crystal	space group	method	remark	result
orthorhombic AlNi2ScY	Imm2, #44	DFT (r2SCAN)	-	mean Bader charge on yttrium atoms 1.52 e; mean Bader charge on scandium atoms 1.49 e; mean Bader charge on nickel atoms -1.73 e; mean Bader charge on aluminum atoms 0.45 e
monoclinic La6Sb2AsSe3	C2/m, #12	r2SCAN+rVV10	-	unscreened Drude plasma energy 3.37 eV; smallest eigenvalue of the unscreened plasma frequency tensor 3.14 eV; lowest bulk plasmon energy 1.34 eV; width of the transparent window on the high-energy side of the plasmon 0.31 eV; total solar absorptance of an opaque surface 60 %; light transmittance τ_v of a 10 nm layer 54 %
tetragonal Zn2LaBa	P4/mmm, #123	DFT (r2SCAN)	-	volume dependence of the magnetic moment, ∂ln m/∂ln V 0.62; bulk modulus 34.1 GPa
orthorhombic lithium manganese(III) oxide	Pmmn, #59	DFT (r2SCAN)	-	site-averaged Mn spin moment (incl. induced contributions) 3.89 Bohr magnetons
orthorhombic MgTeO4	Pnc2, #30	DFT (r2SCAN)	-	cell volume per atom 11.0 A^3/atom
rhombohedral SnSc2N	R-3m, #166	DFT (r2SCAN)	-	ΔH_f -1.39 eV per atom
cubic OsLaBa2O6	Fm-3m, #225	hybrid DFT (HSE06)	-	theoretical lowest direct bandgap 2.22 eV
monoclinic TiFrBr3	C2/m, #12	r2SCAN+U+rVV10	-	cell volume per atom 33.0 A^3/atom
TiTaC2	R-3m	DFT (r2SCAN)	metallic, and in good metals electrons carry most of the heat	electronic thermal conductivity κ_e at 300 K estimated using the Wiedemann-Franz law 48 W/(m K); ratio of bulk to shear moduli (K/G) 1.34; longitudinal speed of sound 7.77 km/s; v_t 4.76 km/s; mean acoustic wave velocity 5.25 km/s; Debye temperature 711 K; theoretical minimum κ_L 2.0 W/(m K)
tetragonal HfMn2S4	P4122, #91	DFT (r2SCAN)	-	distance between the nearest manganese and sulfur atoms 2.38 Å; distance between the nearest hafnium and sulfur atoms 2.49 Å
BaGeS2	Pmc21	r2SCAN+rVV10	-	b-axis electron effective mass 0.43 m_e; electron mass parallel to the a-axis 0.52 m_e; m_e*[001] 0.59 m_e
orthorhombic RuOF2	Pca21, #29	r2SCAN+rVV10	-	m_e*[001] 1.8 m_e; electron mass parallel to the a-axis 5.3 m_e
orthorhombic InPtAgO4	Imma, #74	DFT (r2SCAN)	-	energy separation between the two highest valence bands 0.36 eV
TlYGeBr6	P312	r2SCAN+rVV10	-	ab-plane hole mass 1.4 m_e; hole effective mass along the c axis 2.1 m_e
trigonal Mn3BrCl7	P3m1, #156	r2SCAN+U+rVV10	-	Drude plasma frequency 0.83 eV; Fermi velocity v_F (rms) 1.00 ×10⁵ m/s; ρλ 76.8 ×10⁻¹⁶ Ω m²; min. plasma freq. 0.23 eV; ω_p,max 1.00 eV; product of bulk resistivity and mean free path (ρ_0λ) along the optimal axis 53.2 ×10⁻¹⁶ Ω m²
orthorhombic Mn2La3N5	Immm, #71	DFT (r2SCAN)	-	occupation n_5d per La atom 1.5; barycentre of the filled part of the La 5d band referenced to the Fermi energy -2.33 eV; occupation n_4f per La atom 0.2; barycentre of the filled part of the La 4f band referenced to the Fermi energy -1.48 eV; occupation n_3d per Mn atom 5.1; barycentre of the filled part of the Mn 3d band referenced to the Fermi energy -3.18 eV